{"formula": "HfPdIn (10-10)", "sg": "P-62m, No. 189", "case": "6.6 Å film", "xc": "DFT-HSE06", "computed band gap [eV]": 0.00}
{"formula": "YAg8", "sg": "I4/mmm", "case": "(101) surface, 7.6 Å film", "xc": "DFT-HSE06", "computed band gap [eV]": 0.00}
{"formula": "RhNiCuZn (110)", "sg": "F-43m, No. 216", "case": "6.1 Å film", "xc": "r²SCAN+rVV10", "computed band gap [eV]": 0.00}
{"formula": "BaHfAs2 (11-20)", "sg": "R-3m, No. 166", "case": "4.0 Å film", "xc": "DFT-HSE06", "computed band gap [eV]": 1.62}
{"formula": "Y5Pd4In", "sg": "P4/mmm", "case": "(110) surface, 9.9 Å film", "xc": "DFT-PBEsol", "computed band gap [eV]": 0.00}
{"formula": "Ag2HgSiSe3Te (010)", "sg": "Cm, No. 8", "case": "16.7 Å film", "xc": "DFT-r2SCAN", "computed band gap [eV]": 0.98}
{"formula": "Tl2TeCl4Br2", "sg": "I4/m, No. 87", "xc": "GLLB-SC", "computed band gap [eV]": 3.82}
{"formula": "NiAuSnSb", "sg": "P3m1", "case": "(11-20) surface, 6.2 Å film", "xc": "DFT-PBEsol", "computed band gap [eV]": 0.00}
{"formula": "TbAgTe2", "sg": "P-42_1m, No. 113", "xc": "HSEsol", "remark": "not the ground state; doubtful", "computed band gap [eV]": 1.38}
{"formula": "Ti3Cu2Al4 (110)", "sg": "C2/m, No. 12", "case": "11.2 Å film", "xc": "DFT-HSE06", "computed band gap [eV]": 0.00}
{"formula": "MoAl4 (100)", "sg": "I4/m, No. 87", "case": "13.1 Å film", "xc": "HISS", "computed band gap [eV]": 0.00}
{"formula": "La2Rh2Au (110)", "sg": "Cmmm, No. 65", "case": "3.8 Å film", "xc": "HISS", "computed band gap [eV]": 0.00}
{"formula": "CsGdTe4", "sg": "P4/nbm, No. 125", "xc": "HISS", "remark": "doubtful: the k-points may have missed a band edge, or a crossing of bands", "computed band gap [eV]": 0.77}
{"formula": "Y3PtIn3Sn2", "sg": "P-62m", "xc": "DFT-HSE06", "computed band gap [eV]": 0.00}
{"formula": "Sr3Au2In7", "sg": "C2/m, No. 12", "xc": "BEEF-vdW", "computed band gap [eV]": 0.00}
{"formula": "Ga2Al6As6BiSb", "sg": "Cm, No. 8", "xc": "DFT-HSE06", "computed band gap [eV]": 0.36}
{"formula": "NbMn2S6", "sg": "C2/m, No. 12", "case": "two-dimensional crystal, 2 layers", "xc": "r²SCAN+D3(BJ)", "computed band gap [eV]": 0.00}
{"formula": "Zr3N2 (11-20)", "sg": "R3m, No. 160", "case": "9.6 Å film", "xc": "HISS", "computed band gap [eV]": 0.00}
{"formula": "PbCd2Se3", "sg": "C2/c, No. 15", "xc": "DFT-r2SCAN", "computed band gap [eV]": 0.23}
{"formula": "RuRh4Pt4", "sg": "I4/mmm", "case": "(100) surface, 16.3 Å film", "xc": "DFT-r2SCAN", "computed band gap [eV]": 0.00}
{"formula": "Sc5AsSe4 (100)", "sg": "Immm, No. 71", "case": "7.6 Å film", "xc": "DFT-HSE06", "computed band gap [eV]": 0.00}
{"formula": "Co2Cu5 (100)", "sg": "C2/m, No. 12", "case": "4.1 Å film", "xc": "optPBE-vdW", "computed band gap [eV]": 0.00}
{"formula": "CdO (100)", "sg": "I4/m, No. 87", "case": "9.0 Å film", "experiment": "bulk CdO (Fm-3m): optical gap = 2.1 eV (mostly optical values, may exceed electronic gap)", "xc": "DFT-HSE06", "computed band gap [eV]": 1.43}
{"formula": "TiZrNiSi3", "sg": "Pm", "xc": "DFT-HSE06", "computed band gap [eV]": 0.00}
{"formula": "ScHf3Pt2 (110)", "sg": "Pmc2_1, No. 26", "case": "7.9 Å film", "xc": "MS0", "computed band gap [eV]": 0.00}
{"formula": "AlB2N3", "sg": "P6_3/mcm, No. 193", "case": "two-dimensional crystal, 5 layers", "xc": "N12", "computed band gap [eV]": 3.35}
{"formula": "Zr6NbRh5 (001)", "sg": "Immm, No. 71", "case": "13.7 Å film", "xc": "DFT-HSE06", "computed band gap [eV]": 0.00}
{"formula": "HfSn2Se6", "sg": "R-3", "case": "sheet, 1 layer", "xc": "DFT (LDA)", "computed band gap [eV]": 0.29}
{"formula": "MgCd2ZnS4 (11-20)", "sg": "R3m, No. 160", "case": "6.0 Å film", "xc": "HISS", "computed band gap [eV]": 3.66}
{"formula": "RuIr2Cu2Al4", "sg": "I-4m2, No. 119", "xc": "HSE12s", "computed band gap [eV]": 0.00}
{"formula": "Au2Ag6Sb", "sg": "Immm", "case": "(010) surface, 8.7 Å film", "xc": "DFT-PBEsol", "computed band gap [eV]": 0.00}
{"formula": "HfSnTaSe6", "sg": "R3, No. 146", "xc": "HSE12", "computed band gap [eV]": 0.00}